First-principles data

harmonic transition-state theory on r²SCAN+rVV10//rev-vdW-DF2 predicts that Ru(CH$_{3}$C(CH$_{2}$)C(CH$_{2}$)CH$_{2}$)* → Ru* + CH$_{3}$C(CH$_{2}$)C(CH$_{2}$)CH$_{2}$* on Ru(10$\bar{1}$5) (remark: the same calculation in rev-vdW-DF2 missed its lab check on barriers; the saddle has no imaginary mode on a rigid slab; the barrier may be far too high, as the path may not begin at the reactant's lowest pose) has a log10 of the forward rate constant in s⁻¹ at 200 °C of 5.1, a log10 of the forward rate constant in s⁻¹ at 300 °C of 6.6, a log10 of the forward rate constant in s⁻¹ at 400 °C of 7.6 and a log10 of the backward rate constant in site⁻¹ s⁻¹ at 300 °C and unit coverages of 7.9.